Calculated properties

* (100)-oriented orthorhombic NbSrO3 surface: r2SCAN meta-GGA surface energy γ 1.46 J m⁻²
* (10-2)-oriented FeSrSbO5 surface (C2/c): r2SCAN meta-GGA surface energy γ 1.21 J m⁻²
* In3AlP4 (I-42m), (101) surface: r2SCAN meta-GGA surface energy γ 1.03 J m⁻²
* (310)-oriented CoFe3 surface (P4/mmm): r2SCAN meta-GGA surface energy γ 2.78 J m⁻²
* (10-13)-oriented InBiTe surface (P-3m1): r2SCAN+rVV10 (remark: perhaps lowered by a distortion) surface energy γ 0.48 J m⁻²
* (131)-oriented OsCe3Si surface (Fmmm): r2SCAN meta-GGA surface energy γ 1.03 J m⁻²
* (301)-oriented Ni5Fe4 surface (I4/mmm): r2SCAN meta-GGA surface energy γ 2.18 J m⁻²
* (11-1)-oriented C6H14N4 surface (C2/c): r2SCAN+rVV10 surface energy γ 0.13 J m⁻²
* Zr2CuGeSi3 (Cmcm), (021) surface: r2SCAN meta-GGA surface energy γ 1.74 J m⁻²
* (10-10)-oriented hexagonal cadmium(II) telluride surface: r2SCAN meta-GGA surface energy γ 0.23 J m⁻²
* (10-10)-oriented w-boron nitride surface (P63mc): r2SCAN meta-GGA surface energy γ 2.16 J m⁻²
* MnTi3V2(PO4)6 (R3), (10-14) surface: r2SCAN+U surface energy γ 0.70 J m⁻²
* (10-1)-oriented Al12Fe7 surface (P-1): DFT (PBEsol) surface energy γ 1.96 J m⁻²
* (102)-oriented Zr8Y2O19 surface (P-4m2): r2SCAN meta-GGA surface energy γ 1.15 J m⁻²
* (211)-oriented Ga5ZnTi4 surface (P4/m): r2SCAN meta-GGA surface energy γ 1.60 J m⁻²
* (130)-oriented GdLa2O3 surface (Immm): r2SCAN meta-GGA surface energy γ 0.89 J m⁻²